Calculated properties

According to r2SCAN, PbGe3Sn2S2Se4 in Amm2 has a volume of 25.1 Å³/atom. According to PET-OMat-S (machine-learned potential), RuRh3 in P4/mmm has a shear modulus (Hill average) of 155.8 GPa, a Young's modulus (Hill average) of 389.3 GPa, an elastic constant C11 of 500.8 GPa, an elastic constant C12 of 98.63 GPa, an elastic constant C13 of 181.2 GPa and an elastic constant C33 of 410.0 GPa.